amorphous SiO2 with a surface F coverage of 4.1 nm⁻², etch step (*O)SiF3 + FNO(g) → *ONO + SiF4(g) (FNO breaking the last Si-O back bond; once the site has reacted with 2 HF), at the Si atom initially coordinated to three F at 1.56, 1.57 and 1.57 Å and one O at 1.60 Å, breaking the 1.60 Å bond, 1.45 nm² supercell
functional: HSE06-D3(BJ)//r2SCAN+rVV10 with a ωB97M-V cluster correction
remark: not checked against measurements; one patch of a glass that a learned potential made; one site of one small amorphous model; the surface is metastable, as it has a lower form
adsorption energy before reaction (negative if bound): -0.34 eV
reaction energy (from the separated reactants to the separated products): 0.34 eV
reaction energy (from the separated reactants to the adsorbed products, before desorption): 0.19 eV